Calculations on Pd in an interstitial position (Pd<sub>i</sub>) in zircon (ZrSiO<sub>4</sub>) with HSE06 hybrid DFT (remark: a lower state may be missing; this method missed its lab check on levels) yield a zero-phonon line energy E<sub>ZPL</sub> for capture of a hole by the defect with charge 0 of 3.50 eV, an E<sub>rel</sub> (h⁺ capture at q = 0) of 1.17 eV, an avg. phonon energy (h⁺ capture at q = 0) of 68 meV, a lower bound to the Huang-Rhys S factor for hole capture at a centre in charge state 0 of 17.3, a crossing-point barrier for nonradiative multiphonon hole capture by the center in charge state 0 of 1.16 eV and a vertical emission energy for radiative hole capture by the 0 state of 2.33 eV.
With DD-RSH-CAM, we obtain for a substitutional Ta impurity at the In site (Ta<sub>In</sub>) in ordered In<sub>0.5</sub>Al<sub>0.5</sub>P (P-4m2, #115) a zero-phonon line energy E<sub>ZPL</sub> for capture of a hole by the defect with charge 0 of 1.21 eV, an E<sub>rel</sub> (h⁺ capture at q = 0) of 0.15 eV, an avg. phonon energy (h⁺ capture at q = 0) of 37 meV, a lower bound to the Huang-Rhys S factor for hole capture at a centre in charge state 0 of 3.9, a crossing-point barrier for nonradiative multiphonon hole capture by the center in charge state 0 of 1.97 eV and a vertical emission energy for radiative hole capture by the 0 state of 1.07 eV.
Calculations on interstitial Co in Dy2O3 (Ia-3) with DD-RSH-CAM (remark: a lower state may be missing; this method missed its lab check on levels) yield a zero-phonon line energy E<sub>ZPL</sub> for capture of a hole by the defect with charge +1 of 4.58 eV, an E<sub>rel</sub> (h⁺ capture at q = +1) of 1.23 eV, a vertical emission energy for radiative hole capture by the +1 state of 3.35 eV and an emission FWHM at 300 K for hole capture in charge state +1 of 0.69 eV.
Calculations on a substitutional Au impurity at the Al site (Au<sub>Al</sub>) in zinc-blende aluminium phosphide (F-43m, #216) with DD-RSH-CAM yield a zero-phonon line for electron capture in charge state 0 of 1.37 eV, a Franck–Condon shift for electron capture at charge 0 of 0.22 eV, a mean phonon energy of the q → q − 1 electron-capture transition with q = 0 of 41 meV, a Huang–Rhys factor S (lower bound, electron capture, q = 0) of 5.4, a classical barrier for nonradiative electron capture in the 0 charge state of 1.49 eV and a luminescence band maximum for radiative capture of an electron by the defect with charge 0 of 1.15 eV.
Calculations on Ni in an interstitial position (Ni<sub>i</sub>) in rhombohedral barium titanium oxide with HSE06 hybrid DFT (remark: a lower state may be missing; this method missed its lab check on levels) yield a zero-phonon line energy E<sub>ZPL</sub> for capture of a hole by the defect with charge +1 of 2.82 eV, an E<sub>rel</sub> (h⁺ capture at q = +1) of 1.50 eV, an avg. phonon energy (h⁺ capture at q = +1) of 62 meV, a lower bound to the Huang-Rhys S factor for hole capture at a centre in charge state +1 of 24.1, a crossing-point barrier for nonradiative multiphonon hole capture by the center in charge state +1 of 0.29 eV and a vertical emission energy for radiative hole capture by the +1 state of 1.31 eV.
Calculations on Ag on Be's site in wurtzite BeO (P63mc) with HSE06 hybrid DFT yield a zero-phonon line for electron capture in charge state 0 of 6.73 eV, a Franck–Condon shift for electron capture at charge 0 of 1.15 eV, a mean phonon energy of the q → q − 1 electron-capture transition with q = 0 of 99 meV, a Huang–Rhys factor S (lower bound, electron capture, q = 0) of 11.6, a classical barrier for nonradiative electron capture in the 0 charge state of 6.74 eV and a luminescence band maximum for radiative capture of an electron by the defect with charge 0 of 5.58 eV.
Calculations on a substitutional Fe impurity at the Al site (Fe<sub>Al</sub>) in CuAu-ordered Ga<sub>0.5</sub>Al<sub>0.5</sub>As (P-4m2, #115) (an ordered alloy) with r2SCAN with HSE06 band edges (remark: this method missed its lab check on levels) yield a zero-phonon line for electron capture in charge state 0 of 0.93 eV.
With HSE06 hybrid DFT, we obtain for Ti on Hf's site in 1T-HfS2 (P-3m1) (remark: this method missed its lab check on levels) a zero-phonon line energy E<sub>ZPL</sub> for capture of a hole by the defect with charge -1 of 1.39 eV, an E<sub>rel</sub> (h⁺ capture at q = -1) of 0.43 eV, an avg. phonon energy (h⁺ capture at q = -1) of 36 meV, a lower bound to the Huang-Rhys S factor for hole capture at a centre in charge state -1 of 12.2, a crossing-point barrier for nonradiative multiphonon hole capture by the center in charge state -1 of 0.52 eV and a vertical emission energy for radiative hole capture by the -1 state of 0.95 eV.
With r2SCAN with HSE06 band edges, we obtain for a substitutional As impurity at the O site (As<sub>O</sub>) in Aurivillius-phase SBT (Cmc2<sub>1</sub>, #36) (on the 8b site with 1 Ta neighbours at a mean 1.89 Å) (remark: this method missed its lab check on levels) a zero-phonon line energy E<sub>ZPL</sub> for capture of a hole by the defect with charge -1 of 2.25 eV, an E<sub>rel</sub> (h⁺ capture at q = -1) of 0.67 eV, an avg. phonon energy (h⁺ capture at q = -1) of 46 meV, a lower bound to the Huang-Rhys S factor for hole capture at a centre in charge state -1 of 14.4, a crossing-point barrier for nonradiative multiphonon hole capture by the center in charge state -1 of 0.94 eV and an emission FWHM at 300 K for hole capture in charge state -1 of 0.49 eV.
Calculations on Ga on Ge's site in Ge4SeS3 (P-1) (an ordered alloy, on the 2i site with 3 S neighbours at a mean 2.44 Å) with HSE06 hybrid DFT (remark: a charge may not be stable; not checked against measurements) yield a zero-phonon line for electron capture in charge state 0 of 1.08 eV, a Franck–Condon shift for electron capture at charge 0 of 0.47 eV, a mean phonon energy of the q → q − 1 electron-capture transition with q = 0 of 27 meV, a Huang–Rhys factor S (lower bound, electron capture, q = 0) of 17.4, a classical barrier for nonradiative electron capture in the 0 charge state of 0.20 eV and a luminescence band maximum for radiative capture of an electron by the defect with charge 0 of 0.61 eV.
With DD-RSH-CAM, we obtain for a substitutional Cu impurity at the Al site (Cu<sub>Al</sub>) in ordered Ga<sub>0.25</sub>Al<sub>0.75</sub>P (P-43m, #215) (an ordered alloy) (remark: this method missed its lab check on levels) a zero-phonon line for electron capture in charge state -1 of 0.62 eV, a Franck–Condon shift for electron capture at charge -1 of 0.17 eV, a mean phonon energy of the q → q − 1 electron-capture transition with q = -1 of 33 meV, a Huang–Rhys factor S (lower bound, electron capture, q = -1) of 5.0, a classical barrier for nonradiative electron capture in the -1 charge state of 0.31 eV and a luminescence band maximum for radiative capture of an electron by the defect with charge -1 of 0.45 eV.
Calculations on interstitial W in rutile MgF2 (P42/mnm) with HSE06 hybrid DFT (remark: a lower state may be missing; a charge may not be stable; this method missed its lab check on levels) yield a zero-phonon line energy E<sub>ZPL</sub> for capture of a hole by the defect with charge +2 of 6.04 eV, an E<sub>rel</sub> (h⁺ capture at q = +2) of 3.08 eV, an avg. phonon energy (h⁺ capture at q = +2) of 48 meV, a crossing-point barrier for nonradiative multiphonon hole capture by the center in charge state +2 of 0.71 eV, a vertical emission energy for radiative hole capture by the +2 state of 2.96 eV and an emission FWHM at 300 K for hole capture in charge state +2 of 1.06 eV.